Crystal	Symmetry	Case	Functional	N(E) within ~0.2 eV of E_F [states/eV per atom]
TaCo	Cmcm	(110) surface, 8.5 Å film	vdW-DF2	1.089